Calculated properties

formula  case  theory  remark  result
aqueous-phase transformation of octahedral [GaBr₂(H₂O)₄]⁺ (S = 0) into trigonal bipyramidal [GaBr₂(H₂O)₃]⁺ (S = 0)  reaction balanced with liquid water  ωB97M-V/SMD//B3LYP-D4 with no outer waters  not checked against measurements  standard Gibbs energy change (ΔG°, 25 °C) 5.8 kJ mol⁻¹
regular As-As bond with 2 added H atoms near the Al₂O₃/As-terminated In₀.₅Ga₀.₅As(001) interface  site in In₀.₅Ga₀.₅As, distance to interface 2 = 1.2 Å, lower (001) face with As termination, next to Al₂O₃  r²SCAN  one site in one model; one charge is only metastable; the passivant doesn't stay bonded at the defect; includes a wider rearrangement of the stack; its depth differs with its charge; the same calculation in HSE06 missed its lab check  thermodynamic charge transition level ε(+2/+1) referenced to the In₀.₅Ga₀.₅As valence band maximum -0.88 eV; thermodynamic charge transition level ε(+2/0) referenced to the In₀.₅Ga₀.₅As valence band maximum -0.79 eV